First-principles data

B3GaAs4 (P3m1) by LDA -> formation energy 0.07 eV per atom
SnGe6Si (R3m) by LDA -> formation energy 0.05 eV per atom
orthorhombic Rb2Pt3Se4 (rubidium platinum selenide) (Fmmm) by r2SCAN -> formation energy -0.80 eV per atom
trigonal Sc2AlN3 (scandium aluminum nitride) (P-3m1) by r2SCAN -> formation energy -1.90 eV per atom
CuSeO3 (P-1) by rVV10 (remark: not the ground state) -> formation energy -0.71 eV per atom [lab value: CuSeO3 (orthorhombic, Pbca): formation enthalpy = -431.5 kJ/mol, or -0.8944 eV/atom (298 K)]
rhombohedral CaNiSi2 (calcium nickel silicide) (R3m) by PBEsol -> formation energy -0.58 eV per atom
KLuO2 (P63/mmc) by MS2 (remark: doubtful: it includes the strain energy of another functional's geometry) -> formation energy -2.87 eV per atom
WRe2S5Te (P3m1) by HSE06+D3(BJ) -> formation energy -0.52 eV per atom
AgHg2InS4 (I-42m) by LDA -> formation energy -0.40 eV per atom
tetragonal Y-Pd-Cu-Ga compound YPd4CuGa2 (P4/mmm) by AM05 (remark: doubtful: it includes the strain energy of another functional's geometry) -> formation energy -0.60 eV per atom
monoclinic CaP2N4 (Cc) by optB88-vdW (remark: doubtful: it includes the strain energy of another functional's geometry) -> formation energy -1.07 eV per atom
La2AlSn (Amm2) by MACE-MPA-0 (machine-learned potential) -> formation energy -0.63 eV per atom
KRb3Sr4Bi4 (I4mm) by PBEsol -> formation energy -0.69 eV per atom
monoclinic ZnCd3S2Te2 (Cm) by PET-MAD-S 1.6+D3(BJ) (machine-learned potential) -> formation energy -0.68 eV per atom
Li2RuIn (F-43m) by BEEF-vdW -> formation energy -0.02 eV per atom
tetragonal Ti-Rh-Pt-In compound TiRhPtIn (I-4m2) by vdW-DF3-opt2 (remark: doubtful: it includes the strain energy of another functional's geometry) -> formation energy -0.71 eV per atom
trigonal Cd2Mg2SSe3 (P3m1) by LDA -> formation energy -0.93 eV per atom
monoclinic Cd6TeSe5 (Cm) by PBEsol -> formation energy -0.53 eV per atom
rhombohedral Sn4GeTe5 (R-3m) by HSE06 (remark: doubtful: it includes the strain energy of another functional's geometry) -> formation energy -0.21 eV per atom
hexagonal ScHfC2 (scandium hafnium carbide) (P63/mmc) by OFR2 -> formation energy -0.75 eV per atom
monoclinic Bi2GeTe4 (C2/m) by MACE-MPA-0 (machine-learned potential) -> formation energy -0.19 eV per atom [lab value: Bi2GeTe4 (R-3m): formation enthalpy = -114 kJ/mol]
Sr6Te3S2Se (C2) by optB88-vdW (remark: doubtful: it includes the strain energy of another functional's geometry) -> formation energy -2.06 eV per atom
cubic La-Sn compound LaSn2 (Fd-3m) by AM05 -> formation energy -0.53 eV per atom
orthorhombic Hf2MnN (hafnium manganese nitride) (Cmcm) by HSE06 -> formation energy -0.90 eV per atom